{"compound": "ligand-exchange pathway from Pt(CH2CHCH2)2 + SiCl(CH3)3 to Pt(CH2CHCH2)Cl + Si(CH2CHCH2)(CH3)3 in the gas phase", "method": "ωB97X-D3(BJ)", "first reactant's reacting Pt–C bond length [Å]": 2.11, "Mayer's bond order for the reacting platinum-carbon bond in the first-listed reactant": 1.77, "net charge on the Pt atom in reactant 1 by Hirshfeld partitioning [e]": 0.27, "bond distance d(Si–Cl) (reactant 2, reacting bond) [Å]": 2.08, "Mayer bond order of the second reactant's reacting silicon–chlorine bond": 1.09, "Si Hirshfeld charge (reactant 2) [e]": 0.39}
{"compound": "transition state of the gas-phase protolysis Pt(CH3)CpI2 + HI → PtCpI3 + CH4", "system": "singlet path", "method": "ωB97X-D3(BJ)", "interatomic distance R(Pt-C) of the cleaving bond [Å]": 2.25, "Mayer bond order of the scissile platinum–carbon bond": 0.58, "interatomic distance R(H-I) of the cleaving bond [Å]": 2.22, "Mayer bond order of the scissile hydrogen–iodine bond": 0.44, "d(Pt–I) of the forming bond [Å]": 3.78, "Mayer bond order (MBO) of the Pt–I bond being formed": 0.09}
{"compound": "reactant complex of the gas-phase protolysis Pt(CH3)Cp(OH)2 + H2O → PtCp(OH)3 + CH4", "system": "singlet", "method": "ωB97X-D3(BJ)", "scissile Pt–C bond distance [Å]": 2.04, "Mayer bond index of the Pt-C bond that the reaction cleaves": 0.92, "scissile H–O bond distance [Å]": 0.99, "Mayer bond index of the H-O bond that the reaction cleaves": 0.96, "Pt–O distance (bond formed in the reaction) [Å]": 3.65, "MBO(Pt–O) for the bond formed during the reaction": 0.03}
{"compound": "gas-phase ligand-exchange intermediate (reactants Pt(CH2CHCH2)2 + AlH3, products PtH(CH2CHCH2) + AlH2(CH2CHCH2))", "system": "singlet, with both the old and the new bonds", "method": "ωB97X-D3(BJ)", "scissile Pt–C bond distance [Å]": 2.20, "Mayer bond index of the Pt-C bond that the reaction cleaves": 0.92, "scissile Al–H bond distance [Å]": 1.94, "Mayer bond index of the Al-H bond that the reaction cleaves": 0.32, "Pt–H distance (bond formed in the reaction) [Å]": 1.64, "MBO(Pt–H) for the bond formed during the reaction": 0.64}